DFT results

| Formula | Symmetry | Case | Method | Remark | Thin-film resistivity at 295 K (5 nm thick) [μΩ cm] | Thin-film resistivity at 295 K (10 nm thick) [μΩ cm] | Thin-film resistivity at 295 K (20 nm thick) [μΩ cm] | Thin-film resistivity at 295 K (50 nm thick) [μΩ cm] |
|---|---|---|---|---|---|---|---|---|
| LaPd₂Si₂ | #139 | Fuchs–Sondheimer p = 0, no grain-boundary scattering, averaged over orientations | RPBE + a Boltzmann size-effect model | not checked against measurements; its bulk resistivity comes from a calculation that missed its lab check | 35.6 | 28.6 | 24.9 | 22.8 |